Simulation summary

Calculations on Ti₃Ni₂Ga in P4/mmm, no. 123 (on the lattice of Sc3Ni2Ga) with vdW-DF-cx yield a density of states within about 0.2 eV of the Fermi level of 1.373 states/eV per atom, a spin polarisation near the Fermi level of 8.58 % and a largest spin moment on one atom of 0.451 μB. Calculations on Cr₂Ta₂C₃ in C2/m, no. 12 (+3% biaxial strain in the (010) plane, other dimensions held) with r2SCAN yield a density of states within about 0.2 eV of the Fermi level of 0.481 states/eV per atom, an energy relative to the unstrained cell of 36.53 meV/atom and a mean in-plane stress, positive in tension of 16.64 GPa. Calculations on ordered Sr₀.₅Ca₀.₅ in R3̄m, no. 166 (on the lattice of BaCa) with PBEsol yield a density of states within about 0.2 eV of the Fermi level of 1.341 states/eV per atom, a mean Fermi velocity of 3.002 10⁵ m/s, a Drude plasma energy (mean over directions) of 2.895 eV, a Drude plasma energy (in the basal plane) of 2.771 eV, a Drude plasma energy (along c) of 3.128 eV and a resistivity times mean free path, ρλ (mean over directions) of 18.33 10⁻¹⁶ Ω m². Calculations on Pd₂Cu₂Zn in I4/mmm, no. 139 with r2SCAN-L yield a density of states within about 0.2 eV of the Fermi level of 0.249 states/eV per atom.